Simulation summary

Formula & Symmetry & Case & Functional & Remark & Isotropic ²⁹Si hyperfine coupling a [MHz] & Axial ²⁹Si hyperfine coupling b (A∥ = a + 2b) [MHz] \\
\hline
Si-I & - & Nb at an interstitial site, charge 0, spin 1/2, about C3v symmetry, nucleus: Si with 4 Si at 2.35 to 2.48 Å and 1 Nb at 2.74 Å, 2.74 Å from the atom with the most spin, mean of 3 alike & DD-PBE0 on HSE06 geometries & sensitive to the k-mesh; the isotropic part lacks core polarization & -5.46 & -8.93 \\
4H-SiC & P63mc & F on C's site next to a vacancy of Si, 4H polytype, charge +1, spin 1, on the hexagonal site of Si and the quasi-cubic site of C, about Cs symmetry, nucleus: Si with 4 C at 1.83 to 1.90 Å, 1.83 Å from the atom with the most spin, mean of 2 alike, the higher in isotropic coupling's size of 2 such & PBEsol on HSE06 geometries & the isotropic part lacks core polarization & 8.12 & -0.42 \\